NaYbC2O6 (space group Pmc2_1) was studied in r2SCAN, where its distance to the next valence band of its spin equals 0.00 eV.
Within r²SCAN+rVV10, Tl3Bi3US8 (space group R-3m) is found to have a distance to the next valence band of its spin of 0.02 eV.
PbVP2O8 (space group C2/m) was studied in r²SCAN+U, where its distance to the next valence band of its spin equals 0.65 eV.
Within r²SCAN+rVV10, TlCuScCl6 (space group C2) is found to have a distance to the next valence band of its spin of 0.09 eV.
Ba2LaOsO6 (space group Fm-3m) was studied in r2SCAN, where its distance to the next valence band of its spin equals 0.33 eV.
CuBaF5 (space group C2/m) was studied in r2SCAN, where its distance to the next valence band of its spin equals 0.41 eV.
Within r2SCAN, Sc3AmB4O12 (space group C2) is found to have a distance to the next valence band of its spin of 0.03 eV and a distance to the valence top of the other spin of 1.26 eV.
VMg2Lu3S8 (space group R-3m) was studied in r2SCAN, where its distance to the next valence band of its spin equals 0.05 eV.
PuCoHgO6 (space group P-31c) was studied in r²SCAN+U, where its distance to the next valence band of its spin equals 0.00 eV.
Within r²SCAN+U+rVV10, Co2SrCsBr8 (space group P-1) is found to have a distance to the next valence band of its spin of 0.00 eV.
Within r²SCAN+U, Ca3CuNi2P4O16 (space group C2/c) is found to have a distance to the next valence band of its spin of 0.00 eV.
Co4AcO8 (space group C2/m) was studied in r²SCAN+U, where its distance to the next valence band of its spin equals 0.05 eV.
Within r2SCAN, Cu2PrNaF8 (space group I422) is found to have a distance to the next valence band of its spin of 0.00 eV.
Within r²SCAN+rVV10, Cs3PaCl7 (space group Cm) is found to have a distance to the next valence band of its spin of 2.21 eV and a distance to the valence top of the other spin of 2.23 eV.
Within r²SCAN+rVV10, MnRb2Se2 (space group Ibam) is found to have a distance to the next valence band of its spin of 0.02 eV.
Within r²SCAN+rVV10, NpMgKCl6 (space group P-31c) is found to have a distance to the next valence band of its spin of 0.00 eV and a distance to the valence top of the other spin of 2.74 eV.
Within r²SCAN+U, CrV2(PO4)3 (space group C2/c) is found to have a distance to the next valence band of its spin of 0.00 eV.
NiNaH3 (space group Pm-3m) was studied in r2SCAN, where its distance to the next valence band of its spin equals 0.00 eV.
NbY6O12 (space group R-3) was studied in r2SCAN, where its distance to the next valence band of its spin equals 0.00 eV.
Within r2SCAN, Ag2Mg3As3O12 (space group C2/c) is found to have a distance to the next valence band of its spin of 0.03 eV.
ZnCoTiP3O12 (space group R3c) was studied in r²SCAN+U, where its distance to the next valence band of its spin equals 0.02 eV.
Within r²SCAN+U+rVV10, InMnCaBr5 (space group C2/c) is found to have a distance to the next valence band of its spin of 0.28 eV.
NpCsCl6 (space group R-3m) was studied in r²SCAN+rVV10, where its distance to the next valence band of its spin equals 0.30 eV.
PaSrTl2Br8 (space group P2/m) was studied in r²SCAN+rVV10, where its distance to the next valence band of its spin equals 1.28 eV and its distance to the valence top of the other spin equals 1.27 eV.
MnMgCsBr5 (space group C2/c) was studied in r²SCAN+U+rVV10, where its distance to the next valence band of its spin equals 0.00 eV.
Sr2GdRuO6 (space group P21/c) was studied in r2SCAN, where its distance to the next valence band of its spin equals 0.06 eV.
Within r²SCAN+U, RhFe3Zn2O8 (space group R-3m) is found to have a distance to the next valence band of its spin of 0.00 eV.
NpCsF6 (space group R-3) was studied in r2SCAN, where its distance to the next valence band of its spin equals 0.50 eV and its distance to the valence top of the other spin equals 2.65 eV.
NpLiK2S4 (space group P2/m) was studied in r2SCAN, where its distance to the next valence band of its spin equals 0.38 eV.
inverse weberite MnVF5·2H2O was studied in r²SCAN+U, where its distance to the next valence band of its spin equals 0.06 eV.
NpRb2O2F4 (space group C2/m) was studied in r2SCAN, where its distance to the next valence band of its spin equals 1.49 eV and its distance to the valence top of the other spin equals 1.02 eV.
Within r²SCAN+rVV10, CdInPuCl6 (space group P-31c) is found to have a distance to the next valence band of its spin of 0.00 eV and a distance to the valence top of the other spin of 0.69 eV.